With LAK with a full core hole on r²SCAN geometries, we obtain for an O atom (neighbours Ga at 1.89 Å (which has 4 O), Zn at 2.00 Å (4 O), Zn at 2.04 Å (3 O), Zn at 2.11 Å (5 O); 2.8 Å from the defect) at an O vacancy (charge +2; the missing O was bonded to 1 Ga and 3 Zn; nearest metals Zn at 2.1 Å, Zn at 2.3 Å, Zn at 2.5 Å, Ga at 3.1 Å and Zn at 3.3 Å) in amorphous GaZnO_x (Ga/Zn = 1/2) (remark: such values missed their lab check; a learned potential made the glass; includes a lasting rearrangement of the glass) a defect-induced shift of the same atom's O K-edge onset of 0.06 eV and a ΔE_centroid (O K-edge XAS, relative to the same atom without the defect) of 0.33 eV.
Calculations on Al(C₂H₅)–acetylacetonate bond scission, Al(C₂H₅)(acac)* → Al(C₂H₅)* + acac*, on the aluminum-terminated Ni₂Al₃(10-11) surface (acac: acetylacetonate) with rev-vdW-DF2 yield a stretched Al-O bond length in the TS geometry (bond breaking) of 3.27 Å, a magnitude of the TS imaginary frequency with the slab atoms held fixed of 54 cm-1 and an E_ZPE(TS) − E_ZPE(IS) of -0.04 eV.
With r²SCAN on HSE06 geometries, we obtain for La on Al's site next to La on Al's site in alpha-Al2O3 (R-3c) (charge +1, spin 1/2, about C1 symmetry, nucleus: Al with 6 O at 1.80 to 2.01 Å, 1.96 Å from the atom with the most spin) a quadrupole coupling constant C_Q(²⁷Al) of 4.19 MHz and an integrated spin magnetization in the atom's Voronoi volume of -0.007 electrons.
With rev-vdW-DF2, we obtain for SiH adsorbed on Ir(100) a minimum adsorbate–surface Si–Ir distance of 2.44 Å and an intramolecular Si–H bond length of the adsorbed species of 1.50 Å.
Calculations on a C atom (bonded to 2 H, N and C; C-N 1.46 Å, C-C 1.53 Å; one of 3 alike) of intact adsorbed Hf(NEtMe)4 on α-cristobalite SiO₂(101) surface with 4.9 F atoms per nm² (adsorbed at an areal density of 0.61/nm²) with r²SCAN+rVV10 yield a length of the C–H bond of 1.10 Å and a height along the surface normal, measured from the adsorbate-free slab's topmost heavy atom of 4.1 Å.
With r²SCAN + Landauer transport, we obtain for Si solute at a symmetric Σ11 (113)/[1-10] tilt boundary in BCC W (W-site substitution, solute areal density 1.0 nm⁻²) (remark: this method missed its lab check on pure metals' clean boundaries; may not be converged) a solute contribution to the specific grain boundary resistance of 0.010 fΩ m², a RA product of 1.35 fΩ m², a mean probability of electron backscattering at the interface of 53.8 % and a Landauer–Büttiker conductance per unit area of 0.3973 ×10¹⁵ S/m².
Calculations on the complex formed by substitutional F on the O site and substitutional Y on the Hf site in monoclinic hafnia (lowest-energy configuration for each charge state) with HSE (remark: the supercell may bias an open shell's anisotropy; not checked against measurements) yield a ΔE_form at ε_vol = -1.5% (hydrostatic), q = -1, E_F at VBM of 181 meV, a ΔE_form at ε_vol = +1.5% (hydrostatic), q = -1, E_F at VBM of -162 meV, a strain-induced shift in formation energy under -2% in-plane biaxial strain on (001), q = -1, E_F = E_VBM of 322 meV, a strain-induced shift in formation energy under +2% in-plane biaxial strain on (001), q = -1, E_F = E_VBM of -308 meV, a change in defect formation energy at -1% strain under uniaxial stress along [100], charge state -1, Fermi level at the VBM of 106 meV and a change in defect formation energy at +1% strain under uniaxial stress along [100], charge state -1, Fermi level at the VBM of -106 meV.
Calculations on CaTiO₃ perovskite (1 In replacing Ti, 1 H interstitial, 8-f.u. cell) (stress-free P1 cell, most stable ordering found, pseudocubic frame with a ≤ b ≤ c) with r²SCAN+rVV10 (remark: not checked against measurements; the cell is polar, so this may be a frozen ferroelectric's response; includes local shifts around the defects) yield a polarization P from ionic displacements and formal charges of 10.2 μC cm⁻².
Calculations on the O-O pair (O off-centre on a vacant Ni site) in NiSi (Pnma) (MnP type structure, 96-site supercell, 4.72 Å apart, on lattice sites 2.69 Å apart, sharing no host neighbours, each O beside 3 Si) with r²SCAN (remark: not checked against measurements; may include binding to the vacancy beside O) yield a binding energy of the complex (positive if association is favoured) of -0.073 eV.
Calculations on substitutional Y on the La site in A-type lanthana (spin-1/2 center with charge -1, near-Cs symmetry) with DD-PBE0 on HSE06 geometries (remark: the defect's images may have set the spin's place) yield a sum of La atomic spin populations of 0.45 electrons, a sum of O atomic spin populations of 0.48 electrons and a sum of Y atomic spin populations of 0.06 electrons.
Calculations on the 16-formula-unit rutile TiO₂ cell containing 3 B in place of Ti and 1 more in interstitial positions (stress-free P1 structure, lowest-energy arrangement identified) with GGA-PBEsol (remark: not checked against measurements; the rutile cell can't hold a distortion that may lower it) yield a frequency of the lowest optical mode at Γ in the 49-atom cell without LO-TO splitting of 57 cm-1 and a Gamma-point frequency of the top optical branch (49-atom cell, nonanalytic term omitted) of 1258 cm-1.
Calculations on an O atom (bonded to 1 In and 2 Ga; 3.37 Å from the defect) at interstitial H (charge +1; as a hydroxyl; nearest metals In at 2.5 Å, Ga at 2.6 Å, Zn at 2.6 Å, In at 2.6 Å and In at 2.7 Å) in a-In–Ga–Zn–O with cation ratio In:Ga:Zn = 3:1:1 with r²SCAN (remark: such values missed their lab check; a learned potential made the glass) yield a C_Q (e²qQ/h) of ¹⁷O of 5.02 MHz and an EFG asymmetry parameter η of 0.28.
With HSE, we obtain for F on S's site beside a vacancy of S in the same plane in free-standing monolayer 2H-WS2 a stable defect charge q (E_F = midgap) of 0.00 e, a most positive stable charge state of 1 e and a most negative stable charge state of -1 e.
With rev-vdW-DF2, we obtain for an ordered monolayer of the phosphonic acid C8H19O3P (R-PO(OH)2 → RPO3H* + H*, R = octyl, H* on a surface anion) on bare RuO₂(110) surface (Γ = 2.55 molecules nm⁻², 1/cell) (remark: r2SCAN+rVV10's magnetism here may be an artefact; without spin, though the layer may be magnetic) a number of gauche defects in the chains of 0 per cell, an average number of bonds to the surface of 2 per molecule and an average adsorbate–substrate bond length d(O–Ru) of 2.08 Å.
With harmonic transition-state theory on rev-vdW-DF2, we obtain for the reaction Rh(CH2CHCHCH2)(Cp)* + O* → Rh(CH2CHCHCH2)* + cyclo[CH(O)CHCHCHCH]* on Rh(211) (remark: this method missed its lab check on barriers; the path may rise further; a much lower path may exist; only an estimate, as no saddle converged) a log10 of the forward rate constant in site⁻¹ s⁻¹ at 200 °C and unit coverages of -17.2, a log10 of the forward rate constant in site⁻¹ s⁻¹ at 300 °C and unit coverages of -12.2, a log10 of the forward rate constant in site⁻¹ s⁻¹ at 400 °C and unit coverages of -8.6 and a log₁₀(k_−1/s⁻¹), reverse step, per site with θ = 1 for each reacting adsorbate, T = 300 °C of -13.3.
Calculations on the complex formed by a substitutional Sn impurity and interstitial N in Si (silicon) (μ_tot(q = +1) = 0 μB, μ_tot(q = 0) = 1 μB) with HSE (remark: such barriers missed their lab check, and real ones can be far lower) yield a Marcus activation energy for electron capture by the defect in charge state +1 of 0.36 eV, a classical hole capture barrier at charge 0 from the configuration coordinate diagram of 0.78 eV and a Marcus activation energy for hole capture by the defect in charge state 0 of 0.57 eV.
With r²SCAN molecular dynamics, we obtain for one impact of a neutral 50 eV Ar atom on pristine TiN(100) (incidence along the surface normal, lateral distance 1.08 Å to an N at the top and 1.12 Å to a Ti 0.2 Å below the top, slab temperature 0 K, at peak projectile force) (remark: one trajectory, not a mean) a force acting on the projectile of 47.9 eV/Å, an internuclear distance between the projectile and the closest Ti atom of 1.51 Å, a signed depth of the projectile from the uppermost host atom (positive downward) of -0.70 Å and a kinetic energy E_kin of the bombarding particle of 20.91 eV.
With rev-vdW-DF2, we obtain for BH2 adsorbed on Mo(321) precovered with 1.8 acac per nm² (1.67 nm² cell, acac: acetylacetonate) (remark: this method missed its lab check on clean surfaces; the layer has a lower arrangement that the search missed) a formation energy relative to BH₃(g) and H₂(g) of -2.79 eV.
Calculations on a Ti atom (bonded to 4 N at 1.93 to 2.19 Å and 1 C at 2.08 Å; bonded to the added C; 0.3 Å into the electrode from the electrode's outer plane) at C on O's site (1.0 Å outside the electrode's outer plane) in a stack of monoclinic HfO₂(010) sandwiched between TiN(001) electrodes with an excess of 7.5 O atoms/nm² with r²SCAN ΔSCF (remark: atoms' shifts narrowly missed their lab check; one small model of the interface; includes a wider rearrangement of the stack; atoms move off their sites) yield a Ti 2p3/2 core-electron binding energy (CEBE) from the Fermi level, with one-line calibration to experiment of 455.38 eV and a Ti 2p core-level shift relative to the mean binding energy inside the defect-free electrode of 0.23 eV.
With RPBE//rev-vdW-DF2, we obtain for adsorbed atomic Cl on Si-terminated, (112)-oriented tetragonal WSi₂ predosed with Br to a coverage of 6.4 × 10¹⁴ atoms/cm² (A = 1.24 nm²) (remark: the same calculation in rev-vdW-DF2 missed its lab check on clean surfaces; the surface itself rearranges; the layer rearranges into a higher form than its reference, and a lower one may exist; the layer has a lower arrangement that the search missed) an energy of adsorption (negative = exothermic) of -2.43 eV and a change in adsorbate binding energy from the clean surface (positive = weakened, negative = strengthened) of 1.06 eV.
With r²SCAN + a Boltzmann size-effect model, we obtain for monoclinic cobalt monogermanide ((111)-oriented single crystal, current direction [1-10], completely diffuse boundary scattering at the surfaces) (remark: not checked against measurements; its bulk resistivity comes from a calculation that missed its lab check) a ρ_film (5 nm, 295 K) of 95.0 uOhm cm, a ρ_film (10 nm, 295 K) of 70.5 uOhm cm and a ρ_film (20 nm, 295 K) of 57.5 uOhm cm.
Calculations on substitutional Rh on the Hf site in ordered Hf₀.₅Zr₀.₅O₂ (Pc) (polar orthorhombic phase, Hf and Zr in alternate (001) planes, charge 0, spin 1/2, about C1 symmetry, nucleus: Zr with 7 O at 2.08 to 2.30 Å, 3.65 Å from the atom with the most spin) with r²SCAN on HSE06 geometries yield an integrated spin magnetization in the atom's Voronoi volume of 0.003 electrons.
Calculations on the complex formed by substitutional vanadium on the Si site and interstitial C in 4H-silicon carbide (4H polytype, charge +1, spin 1, on the quasi-cubic site of Si, about C3v symmetry, nucleus: Si with 4 C at 1.86 to 1.92 Å, 3.93 Å from the atom with the most spin, mean of 3 alike) with HSE (remark: the ground state is unsure; the isotropic part lacks core polarization) yield a ²⁹Si isotropic hf coupling (A_xx + A_yy + A_zz)/3 of -11.2 MHz and an axial spin-dipolar term b of the ²⁹Si A-tensor (A∥ = a_iso + 2b) of -1.74 MHz.
With GGA-PBEsol, we obtain for Sb on Ta's site at the 1/2⟨111⟩ screw dislocation in Ta (Im-3m) (Burgers vector 1/2⟨111⟩, line along ⟨111⟩, one defect per 8.5 Å of line) a d_NN(Sb) at the dislocation core of 2.81 Å, a net charge of Sb at the dislocation core from Löwdin population analysis of 0.07 e, a distance from the dislocation core center to the most stable site of 3.0 Å and an excess Voronoi volume of the lowest-energy site, evaluated in the undecorated dislocation core of 0.6 %.
Calculations on substitutional Au on the Zr site in monoclinic zirconium dioxide (P2₁/c) (μ_tot(q = 0) = 1 μB, μ_tot(q = -1) = 0 μB) with DD-r²SCAN (remark: one charge is never the lowest (negative U); the host also self-traps holes; such values missed their lab check) yield a vertical optical emission energy, defect to valence band, charge -1 before capture of 0.21 eV and an optical ionization energy (vertical) for hole detrapping from charge 0 of 3.02 eV.
Calculations on an In atom (with a share of the trapped electrons; neighbours O at 2.19 and 2.26 Å; nearest metal Zn at 2.93 Å; 2.32 Å from the defect) at an O vacancy holding one H (charge -1; as H on metal; the missing O was bonded to 1 In and 2 Zn; nearest metals Zn at 1.7 Å, Zn at 1.9 Å, In at 2.3 Å, Ga at 3.3 Å and Ga at 3.7 Å) in a-In–Ga–Zn–O with cation ratio In:Ga:Zn = 1:2:1 with LAK ΔSCF on r²SCAN geometries (remark: not checked against measurements; a learned potential made the glass; metals trap two of the electrons, and in HSE06 such forms are almost never as stable as charge +1; without the cell's charged background, about 0.2 eV higher per unit of positive charge) yield an In 3d core-level binding energy shift relative to the In average in the defect-free film of 0.03 eV.
With r²SCAN+rVV10, we obtain for the etch step (*Ge)GeBr3 + HBr(g) → *GeH + GeBr4(g) (HBr breaking the last Ge-Ge back bond; once the site has reacted with 2 HBr) on Ge(100)-(2×1), with one Br on each dimer atom (1.28 nm² cell) (remark: this method missed its lab check on barriers; a barrierless path may exist; a higher saddle may lie on the way; includes the strain of a crowded layer; may include the relief of strain in an etched pit; the saddle covers only a later part of the step; the saddle covers only part of the step) a reverse barrier from the adsorbed products of 1.88 eV.
With PBEsol on rescaled r²SCAN geometries, we obtain for one B atom captured by the N monovacancy in Ti₂AlN (P6₃/mmc) (B with 6 Ti neighbors, incl. vacancy formation, μ_B from α-B, μ_N from elemental N) (remark: not checked against measurements) a dissolution energy neglecting zero-point vibrations of 3.14 eV.
Calculations on hydrogen interstitial (H_i) in amorphous In-Zn oxide with In:Zn = 5:1 (number of atoms: 174, sample index: 7) with HSE06 + transition-state theory with r²SCAN prefactors (remark: a learned potential made the glass; the activation energy is too high, to judge by measurements) yield a log10 of the pre-exponential factor of the diffusion coefficient in cm²/s, q = +1, from 100 to 400 °C of -1.8.
With ωB97M-V//r²SCAN+rVV10, we obtain for the etch step *Ga + *OH + HF(g) + HF(g) → *Ga-F + HF(g) + H2O(g) (HF turning OH into H2O, with a second HF as the proton's relay) on GaN(0001), with OH on three in four of the top Ga atoms and H2O on the rest (1.05 nm² cell) (remark: not checked against measurements; a higher saddle may lie on the way; the polar slab has an unscreened field; the saddle covers only a later part of the step; the saddle covers only part of the step; the saddle may be that of another motion; the surface is metastable, as it has a lower form) a reverse activation barrier relative to an intermediate of 0.44 eV.
Calculations on one C atom captured by the O monovacancy in IrO₂ (iridium dioxide) (P4₂/mnm) (3 Ir and 1 O around C, counting O vacancy formation relative to pure O, C supplied by CH₄ with loss of H₂) with r²SCAN+rVV10 on rescaled r²SCAN geometries (remark: not checked against measurements) yield a dissolution energy neglecting zero-point vibrations of 4.31 eV and an E_sol incl. r2SCAN ZPE of 3.77 eV.
Calculations on diffusion of the pair of substitutional Mn and a vacancy on Al sites along the (211) twin boundary in θ-CuAl2 with r²SCAN (remark: not checked against measurements; may depend on the cell's width; a lower path may exist) yield a [01-1] migration barrier of 0.84 eV, an E_m in the plane, perpendicular to [01-1] of 0.84 eV, a minimum migration barrier over directions, relative to the bulk value of 0.01 eV and a migration barrier in the easiest direction minus the bulk's, plus the segregation energy of -0.51 eV.